Simulation summary

GGA-PBEsol predicts that K2 Mg2 O7 Si2 (P-31m, #162) has a theoretical band gap of 5.08 eV.